DFT results

compound; space group; functional; result
CaCdAsH; R-3m; r²SCAN; "electric field gradient (EFG) V_zz at hydrogen nuclei 0.29 ×10²¹ V/m²; EFG asymmetry (H) 0.00; H quadrupolar coupling constant C_Q (absolute value) 0.020 MHz; frequency of the uppermost H NQR line 0.015 MHz"
La2Ir2Ga; Immm; r²SCAN; "electric field gradient (EFG) V_zz at lanthanum nuclei 8.11 ×10²¹ V/m²; EFG asymmetry (La) 0.94; La quadrupolar coupling constant C_Q (absolute value) 40.4 MHz; frequency of the uppermost La NQR line 7.84 MHz; electric field gradient (EFG) V_zz at gallium nuclei 10.7 ×10²¹ V/m²; EFG asymmetry (Ga) 0.37"
LaNiGeSi₂; I4mm; r²SCAN; "electric field gradient (EFG) V_zz at lanthanum nuclei 1.04 ×10²¹ V/m²; EFG asymmetry (La) 0.00; La quadrupolar coupling constant C_Q (absolute value) 5.20 MHz; frequency of the uppermost La NQR line 1.11 MHz; electric field gradient (EFG) V_zz at nickel nuclei -0.61 ×10²¹ V/m²; EFG asymmetry (Ni) 0.00"
Zr₄BN₂; Cmcm; r²SCAN; "electric field gradient (EFG) V_zz at boron nuclei -0.68 ×10²¹ V/m²; EFG asymmetry (B) 0.90; B quadrupolar coupling constant C_Q (absolute value) 0.669 MHz; frequency of the uppermost B NQR line 0.377 MHz; electric field gradient (EFG) V_zz at nitrogen nuclei -0.79 ×10²¹ V/m²; EFG asymmetry (N) 0.28"
CeSBr₃; C2/m; r²SCAN+U; "electric field gradient (EFG) V_zz at sulfur nuclei -17.1 ×10²¹ V/m²; EFG asymmetry (S) 0.77; S quadrupolar coupling constant C_Q (absolute value) 28.6 MHz; frequency of the uppermost S NQR line 15.7 MHz"
TlMn₃S₅; P-1; r²SCAN; "electric field gradient (EFG) V_zz at thallium nuclei -3.89 ×10²¹ V/m²; EFG asymmetry (Tl) 0.37"
Ti6RhPt5; C2/m; r²SCAN; "electric field gradient (EFG) V_zz at rhodium nuclei -2.14 ×10²¹ V/m²; EFG asymmetry (Rh) 0.95"
CsHg₃Br₇; C2/m; r²SCAN+rVV10; "electric field gradient (EFG) V_zz at cesium nuclei -11.2 ×10²¹ V/m²; EFG asymmetry (Cs) 0.02; Cs quadrupolar coupling constant C_Q (absolute value) 0.925 MHz; frequency of the uppermost Cs NQR line 0.198 MHz"
SrAu₂InGa; P4/nmm; r²SCAN; "electric field gradient (EFG) V_zz at strontium nuclei 0.62 ×10²¹ V/m²; EFG asymmetry (Sr) 0.00; Sr quadrupolar coupling constant C_Q (absolute value) 4.57 MHz; frequency of the uppermost Sr NQR line 0.762 MHz; electric field gradient (EFG) V_zz at indium nuclei -0.27 ×10²¹ V/m²; EFG asymmetry (In) 0.00"
NaLiAc₂Te₄; P2/m; r²SCAN+rVV10; "electric field gradient (EFG) V_zz at sodium nuclei 0.116 ×10²¹ V/m²; EFG asymmetry (Na) 0.13; Na quadrupolar coupling constant C_Q (absolute value) 0.291 MHz; frequency of the uppermost Na NQR line 0.146 MHz; electric field gradient (EFG) V_zz at lithium nuclei 0.012 ×10²¹ V/m²; EFG asymmetry (Li) 0.11"
V3Co2Rh3; Pmmm; r²SCAN; "electric field gradient (EFG) V_zz at cobalt nuclei 1.70 ×10²¹ V/m²; EFG asymmetry (Co) 0.17; Co quadrupolar coupling constant C_Q (absolute value) 17.3 MHz; frequency of the uppermost Co NQR line 3.70 MHz"
HfZn₂₂; Fd-3m; r²SCAN; electric field gradient (EFG) V_zz at hafnium nuclei 0.00 ×10²¹ V/m²
RbInPaCl₆; P-31c; r²SCAN+rVV10; "electric field gradient (EFG) V_zz at rubidium nuclei 2.28 ×10²¹ V/m²; EFG asymmetry (Rb) 0.00; Rb quadrupolar coupling constant C_Q (absolute value) 7.35 MHz; frequency of the uppermost Rb NQR line 3.68 MHz; electric field gradient (EFG) V_zz at indium nuclei 2.87 ×10²¹ V/m²; EFG asymmetry (In) 0.00"
Sr₆Au₅Bi; Cmmm; r²SCAN; "electric field gradient (EFG) V_zz at bismuth nuclei -6.96 ×10²¹ V/m²; EFG asymmetry (Bi) 0.49; Bi quadrupolar coupling constant C_Q (absolute value) 71.1 MHz; frequency of the uppermost Bi NQR line 11.6 MHz"
RbPbPS₄; Pnma; r²SCAN+rVV10; "electric field gradient (EFG) V_zz at rubidium nuclei 4.11 ×10²¹ V/m²; EFG asymmetry (Rb) 0.45; Rb quadrupolar coupling constant C_Q (absolute value) 13.3 MHz; frequency of the uppermost Rb NQR line 6.86 MHz; electric field gradient (EFG) V_zz at lead nuclei 15.3 ×10²¹ V/m²; EFG asymmetry (Pb) 0.43"
Sc₂HfS₅; Cmcm; r²SCAN; "electric field gradient (EFG) V_zz at scandium nuclei -0.40 ×10²¹ V/m²; EFG asymmetry (Sc) 0.52; Sc quadrupolar coupling constant C_Q (absolute value) 2.13 MHz; frequency of the uppermost Sc NQR line 0.443 MHz; electric field gradient (EFG) V_zz at hafnium nuclei 12.9 ×10²¹ V/m²; EFG asymmetry (Hf) 0.67"
Sr₂Zn₅Si; Cmcm; r²SCAN; "electric field gradient (EFG) V_zz at silicon nuclei -1.71 ×10²¹ V/m²; EFG asymmetry (Si) 0.01"
ZrTe₂Br₅; C2/m; r²SCAN+rVV10; "electric field gradient (EFG) V_zz at zirconium nuclei 1.83 ×10²¹ V/m²; EFG asymmetry (Zr) 0.66; Zr quadrupolar coupling constant C_Q (absolute value) 7.81 MHz; frequency of the uppermost Zr NQR line 2.18 MHz"
TlBiP₂Se₆; P2₁/c; r²SCAN+rVV10; "electric field gradient (EFG) V_zz at thallium nuclei -4.45 ×10²¹ V/m²; EFG asymmetry (Tl) 0.66; electric field gradient (EFG) V_zz at bismuth nuclei -5.61 ×10²¹ V/m²; EFG asymmetry (Bi) 0.57; Bi quadrupolar coupling constant C_Q (absolute value) 57.3 MHz; frequency of the uppermost Bi NQR line 9.29 MHz"
RhPd₃Pt₄; Immm; r²SCAN; "electric field gradient (EFG) V_zz at rhodium nuclei 6.63 ×10²¹ V/m²; EFG asymmetry (Rh) 0.39"
KPb2YBr8; P2/m; r²SCAN+rVV10; "electric field gradient (EFG) V_zz at yttrium nuclei 1.66 ×10²¹ V/m²; EFG asymmetry (Y) 0.33"
CoZnIn; Pmmm; r²SCAN; "electric field gradient (EFG) V_zz at cobalt nuclei 4.24 ×10²¹ V/m²; EFG asymmetry (Co) 0.84; Co quadrupolar coupling constant C_Q (absolute value) 43.1 MHz; frequency of the uppermost Co NQR line 8.53 MHz; electric field gradient (EFG) V_zz at zinc nuclei 9.51 ×10²¹ V/m²; EFG asymmetry (Zn) 0.56"
LiY₂AlO; P4/mmm; r²SCAN; "electric field gradient (EFG) V_zz at lithium nuclei -0.16 ×10²¹ V/m²; EFG asymmetry (Li) 0.00; Li quadrupolar coupling constant C_Q (absolute value) 0.158 MHz; frequency of the uppermost Li NQR line 0.079 MHz; electric field gradient (EFG) V_zz at yttrium nuclei -2.27 ×10²¹ V/m²; EFG asymmetry (Y) 0.03"
Y₃IrPt₂Sn₃; P-62m; r²SCAN; "electric field gradient (EFG) V_zz at yttrium nuclei 1.57 ×10²¹ V/m²; EFG asymmetry (Y) 0.18; electric field gradient (EFG) V_zz at tin nuclei 7.11 ×10²¹ V/m²; EFG asymmetry (Sn) 0.97"